Computed values

[r2SCAN+U+rVV10] triclinic Cs2Ni5Co2O6(AsO4)2 (space group #2): bulk modulus B_0 = 79 GPa
[r2SCAN meta-GGA] cubic Mo6Ni16Si7 (space group #225): cell volume per atom = 11.6 Å^3/atom